1. Si(001)-(2×1) surface terminated with hydrogen except at the reaction site, band of the antisymmetric B-H stretch of BH2 bonded to two Si (one mode per cell) at the reacting site after the step B2H6(g) → BH3* + BH3(g) (at the two atoms of one dimer (bare Si and bare Si)), 2.4 nm² surface cell: GGA-PBEsol (remark: not checked against measurements; the product may have lower forms; rough, from few k-points) IR band intensity per simulation cell (sum over both field directions parallel to the surface) 42 km/mol
2. SiO2 (amorphous, surface OH: 4.1 nm⁻²), band of the Si-O stretch of O bonded to Hf and Si (mixed with the Si-O stretch of OH bonded to Si; motion of the slab's own bonds; one mode per cell) at the reacting site before the step O-H* + O-Hf(C5H5)(NMe2)2* → (O)2Hf(C5H5)(NMe2)* + HNMe2 (earlier: HfCp(NMe2)3 binds at O-H and loses NMe2 as HNMe2), 1.5 nm² surface cell: GGA-PBEsol (remark: not checked against measurements; one small patch, and a learned potential made the glass) IIR per cell (E ⊥ surface) 62 km/mol
3. β-Si3N4(0001) with 6.0 F and 6.0 NH per nm², band of the bend of NH bonded to two Si (mixed with the antisymmetric Si-N stretch of NH bonded to two Si; 9 modes per cell), 1.5 nm² cell: rev-vdW-DF2 (remark: not checked against measurements) IIR per cell (E ⊥ surface) 160 km/mol